{"compound": "MnHgTeO₆", "space_group": "P312, No. 149", "method": "r²SCAN+U", "distance to the convex hull [meV per atom]": 0.0, "calculated density [g/cm^3]": 7.17, "formation energy with SOC [eV/atom]": -1.254}
{"compound": "Y₂LaSb₃", "space_group": "Immm, No. 71", "method": "r²SCAN+rVV10", "wavelength of the reflectance dip [nm]": 450, "reflectance at the dip [%]": 38}
{"compound": "Ni₅Sr₂Ge₄", "space_group": "C2/m, No. 12", "method": "DFT (r2SCAN)", "EFG tensor eigenvalue V_zz for Sr [×10²¹ V/m²]": -2.22, "asymmetry parameter η of the Sr EFG tensor": 0.33, "Sr quadrupolar coupling constant C_Q (absolute value) [MHz]": 16.3, "highest NQR transition frequency for Sr [MHz]": 2.70}
{"compound": "WBa₂F₈", "space_group": "C2/m, No. 12", "method": "r²SCAN+U shifted to the HSE06 gap", "refractive index at 589 nm for light polarized along b": 1.53, "index of refraction at 589 nm for light polarized 34° from the c-axis": 1.56, "refractive index at 589 nm for light polarized at 15° to a": 1.58}